We ran detailed balance with unit sticking on optB88-vdW//rev-vdW-DF2 on Al(Me-amd)I2 adsorbed on Al/Ni-terminated NiAl(110) (Me-amd: N,N'-dimethylacetamidinate) (remark: the same calculation in rev-vdW-DF2 missed its lab check on binding energies; some starts fell apart, so it may be short-lived) and found that its log10 of the desorption rate constant in s⁻¹ (200 °C) is 2.0, its log10 of the desorption rate constant in s⁻¹ (300 °C) is 5.2 and its log10 of the desorption rate constant in s⁻¹ (400 °C) is 7.5.
We ran r2SCAN+rVV10 on the band of the O-H stretch of hydrogen-bonded OH bonded to Si (the 2nd highest in wavenumber of 3 such; one mode per cell) at the reacting site after the step O-H* + Hf(NEtMe)4 → O-Hf(NEtMe)3* + HNEtMe on amorphous SiO₂ with 4.1 OH/nm² (cell area 1.5 nm²) (remark: such values missed their lab check in r2SCAN+rVV10; one small patch, and a learned potential made the glass; the product may have lower forms) and found that its harmonic wavenumber is 3337 cm-1 and its harmonic wavenumber with D in place of H is 2434 cm-1.
When Mn at the Σ5 symmetric tilt grain boundary on the (310) plane with [001] tilt axis in fcc Ir (on the Ir site under the strongest compression, 1 solute/0.94 nm²) is calculated with r²SCAN (remark: this method missed its lab check), the segregation energy from a substitutional site in bulk Ir (negative if bound) is -0.01 eV.
We ran PBE0-D3(BJ)//ωB97X-D3(BJ) on gaseous RuCl⁻ (quintet, anion of: ruthenium monochloride) (remark: the triplet is spin-contaminated, so the true gap may differ much) and found that its electronic energy of the triplet relative to the quintet is 0.31 eV.
We ran PBE0-D3(BJ)//ωB97X-D3(BJ) on gaseous GeF3Cl (name: chlorotrifluorogermane) (remark: not checked against measurements) and found that its adiabatic ionization energy is 12.60 eV, its vertical electron affinity is 0.35 eV, its adiabatic electron affinity is 1.74 eV and its anion vertical detachment energy is 3.73 eV.
We ran r2SCAN-D4//ωB97X-D3(BJ) on the metathesis reaction SiH(CH₃)₃ + Al(CH₃)₃ → Si(CH₃)₄ + AlH(CH₃)₂ in the gas phase (remark: not checked against measurements) and found that its reaction enthalpy at 298 K is -1.2 kJ/mol.
We ran r²SCAN on wz-GaN with a cation-site In concentration of 41.7% (zero pressure, one Ga₂₈In₂₀N₄₈ SQS) (remark: the same calculation in r2SCAN+rVV10 missed its lab check) and found that its optical permittivity perpendicular to c is 6.38 and its optical permittivity along c is 6.59.
When the isolated neutral Zn–Ta diatomic system (lowest-energy electronic solution found, vs. two non-interacting atoms) is calculated with scalar-relativistic Hartree-Fock (remark: not checked against measurements), the interaction energy (0.35 Å apart) is 7716.3 eV, the interaction energy (0.4 Å apart) is 5195.1 eV, the interaction energy (0.45 Å apart) is 3628.3 eV, the interaction energy (0.5 Å apart) is 2603.1 eV, the interaction energy (0.6 Å apart) is 1392.5 eV and the interaction energy (0.7 Å apart) is 755.6 eV.
We ran r²SCAN on an O atom (of a hydroxyl; neighbours Ga at 1.97 Å (which has 4 O), Zn at 1.97 Å (4 O), In at 2.33 Å (6 O); H at 0.977 Å; 0.98 Å from the defect) at interstitial H (charge -1; as a hydroxyl; nearest metals Ga at 2.4 Å, Zn at 2.5 Å, Ga at 2.8 Å, Ga at 2.9 Å and In at 3.0 Å) in In-Ga-Zn oxide (amorphous, 4:2:3 metal atomic ratio) (remark: such values missed their lab check; a learned potential made the glass; it may ionize in a larger cell; metals trap two of the electrons, and in HSE06 such forms are almost never as stable as charge +1; includes a lasting rearrangement of the glass) and found that its quadrupole coupling C_Q of ¹⁷O is -6.11 MHz and its field-gradient asymmetry η is 0.62.
When the band of the in-plane vibration of H bonded to three Ru (the lower in wavenumber of 2 such; one mode per cell) at the reacting site before the step Et* + H* → C2H6 (earlier: C2H6 dissociates at a bond to H) on bare Ru(0001) (1.0 nm² cell) is calculated with r2SCAN+rVV10 (remark: not checked against measurements), the infrared intensity (per cell, field normal to the surface) is 0.0 km/mol.
When HF adsorbed on bare Mo(110) (coverage 0.89 per nm², intact) is calculated with RPBE (remark: the same calculation in r2SCAN+rVV10 missed its lab check; at best metastable, as a reacted form is lower in r2SCAN+rVV10), the adsorption energy (negative if bound) is -0.11 eV.
When Al_Ta in a-Ir₄₅Ta₅₅ (site average) is calculated with PBEsol on r2SCAN geometries (remark: not checked against measurements; a learned potential made the glass; only 2 sites gave a value; sites were chosen for an easy hop of the host's atom), the binding energy to a neighbouring Ta vacancy (positive if they attract) is -0.22 eV and the barrier to hop into a neighbouring Ta vacancy is 0.19 eV.